Computed values

When SiH₂I₂ on Si₀.₅Ge₀.₅(100) where every dimer has OH on its Si atom and H on its Ge atom, these alternating sides along the row (coverage 0.82 per nm², reacted: split into SiH2I (on Ge) and I (on Si), 1 I-Si bond opened) is calculated with rev-vdW-DF2//r2SCAN+rVV10 (remark: not checked against measurements; one random arrangement of the alloy; other products may be lower), the reactive adsorption energy from the gas (negative if exothermic) is -0.67 eV.
When EtSH adsorbed on bare monoclinic ZrO2(001) (coverage 0.93 per nm², reacted: split into C2H5S (on Zr) and H (on O), 1 S-H bond opened) is calculated with r2SCAN+rVV10 (remark: not checked against measurements; the surface is metastable, as it has a lower form; other products may be lower), the reactive adsorption energy from the gas (negative if exothermic) is -2.02 eV.
We ran rev-vdW-DF2//r2SCAN+rVV10 on hydroxylated β-Ga₂O₃(010) (5.8 terminal + 5.8 bridging OH per nm²) with adsorbed MoF₆ (coverage 0.73 per nm², reacted: split into MoOF5 (with O from the surface, on Ga) and F (on Ga), 1 Mo-F bond opened) (remark: not checked against measurements; other products may be lower) and found that its reactive adsorption energy from the gas (negative if exothermic) is -1.18 eV.
We ran rev-vdW-DF2//r2SCAN+rVV10 on SiH(NMe2)3 adsorbed on bare wurtzite ZnO(10-10) (coverage 0.75 per nm², reacted: split into SiC6H18N3 (on O and Zn) and H (on Zn), 1 Si-H bond opened) (remark: not checked against measurements; other products may be lower) and found that its reactive adsorption energy from the gas (negative if exothermic) is -2.39 eV.
We ran r2SCAN+rVV10 on RuO₄ adsorbed on H-terminated Si(110), with one H on each top Si atom (coverage 0.80 per nm², reacted: split into RuO3H (with H from the surface, on Si) and O (on Si), 1 Ru-O bond opened) (remark: not checked against measurements; other products may be lower) and found that its reactive adsorption energy from the gas (negative if exothermic) is -5.85 eV.
When bare m-HfO₂(001) with adsorbed B₂H₆ (coverage 0.95 per nm², reacted: split into BH2 (on Hf and O) and BH4 (on Hf), 2 B-H bonds opened) is calculated with RPBE-D3//r2SCAN+rVV10 (remark: not checked against measurements; the surface is metastable, as it has a lower form; other products may be lower), the reactive adsorption energy from the gas (negative if exothermic) is -1.78 eV.
When ZrCl₄/β-Si₃N₄(10-10) (clean surface) (coverage 0.76 per nm², reacted: split into ZrCl2 (on N and Si) and 2 × Cl (on Si), 2 Zr-Cl bonds opened) is calculated with rev-vdW-DF2//r2SCAN+rVV10 (remark: not checked against measurements; other products may be lower), the reactive adsorption energy from the gas (negative if exothermic) is -6.35 eV.
We ran r2SCAN+rVV10 on acetylacetone (enol) adsorbed on GaN(10-10), with one NH2 on each top Ga and one H on each top N (coverage 1.01 per nm², reacted: split into C5H7O2 (unbound) and H (on N), 1 O-H bond opened) (remark: not checked against measurements; other products may be lower) and found that its reactive adsorption energy from the gas (negative if exothermic) is -1.26 eV.
We ran HSE06-D3//r2SCAN+rVV10 on SiH₂Cl₂ adsorbed on the clean GaSb(110) surface (coverage 0.63 per nm², reacted: split into SiH2Cl (on Sb) and Cl (on Ga), 1 Si-Cl bond opened) (remark: the same calculation in r2SCAN+rVV10 missed its lab check; other products may be lower) and found that its reactive adsorption energy from the gas (negative if exothermic) is -1.22 eV.
When Ta(NtBu)(NEt2)3 adsorbed on bare rutile TiO2(110) (coverage 0.65 per nm², reacted: split into TaC12H29N3 (on O) and C4H10N (on Ti), 1 Ta-N bond opened) is calculated with r2SCAN+rVV10 (remark: not checked against measurements; depends on the slab's thickness; other products may be lower), the reactive adsorption energy from the gas (negative if exothermic) is -2.80 eV.
We ran r2SCAN+rVV10 on Zr(NMe2)4 adsorbed on Ge(100)-(2×1), with one OH and one H on each dimer, and every OH on the same side of the row (coverage 0.78 per nm², reacted: ZrC8H25N4 (with H from the surface, on O)) (remark: not checked against measurements; other products may be lower) and found that its reactive adsorption energy from the gas (negative if exothermic) is -2.68 eV.
When SF₆ adsorbed on the clean GaAs(110) surface (coverage 0.74 per nm², reacted: split into SF3 (unbound) and 3 × F (on Ga), 3 S-F bonds opened) is calculated with RPBE-D3//r2SCAN+rVV10 (remark: the same calculation in r2SCAN+rVV10 missed its lab check; other products may be lower), the reactive adsorption energy from the gas (negative if exothermic) is -2.92 eV.
We ran r2SCAN+rVV10 on Cl₂/Cu(100), clean surface (coverage 0.99 per nm², reacted: split into 2 × Cl (on Cu), 1 Cl-Cl bond opened) (remark: this method missed its lab check) and found that its reactive adsorption energy from the gas (negative if exothermic) is -5.08 eV.
We ran ωB97M-V//r2SCAN+rVV10 on EtSH adsorbed on bare α-Al2O3(1-102) (coverage 0.82 per nm², reacted: split into C2H5S (on Al) and H (on O), 1 S-H bond opened) (remark: not checked against measurements; other products may be lower) and found that its reactive adsorption energy from the gas (negative if exothermic) is -1.55 eV.